First-principles data

Within TPSS, sulfur-site boron in rocksalt scandium monosulfide (12.5% B-doped) is found to have an electronic density of states near the Fermi level (within about 0.4 eV) of 0.373 states/eV per atom.